Computed values

Q: What does LAK on r2SCAN geometries give for a Zn atom (bonded to 4 O; 3.58 Å from the defect) at an O vacancy with one H 2.5 Å away (charge -1; as H on metal; the missing O was bonded to 4 In; the metals nearest to the vacant site are In at 1.6 Å, In at 1.9 Å, In at 2.4 Å, In at 2.6 Å and Zn at 3.6 Å) in amorphous In-Zn oxide (In:Zn = 2:1) (remark: such values missed their lab check; a learned potential made the glass; it may ionize in a larger cell; metals trap two of the electrons, and in HSE06 such forms are almost never as stable as charge +1)?
A: The quadrupole coupling C_Q of ⁶⁷Zn is 10.4 MHz.

Task: estimate the r2SCAN ΔSCF on r2SCAN+rVV10 geometries result for a C atom (in C16H41HfN4; bonded to 2 H, N and C; C-N 1.47 Å, C-C 1.52 Å; one of 5 alike) of reacted Hf(NEt2)4 (turned into C16H41HfN4 (with H from the slab, on O)) on (-111)-oriented monoclinic HfO2 after surface hydroxylation (2.3 × 10¹⁴ terminal and 2.3 × 10¹⁴ bridging OH groups/cm²) (coverage 0.57 × 10¹⁴ cm⁻²) (remark: its lab check passed, but had no case like this; other products may be lower).
Answer: core-level C 1s binding energy (from the vacuum level of the adsorbate-free surface, calibrated to one measured line) 290.24 eV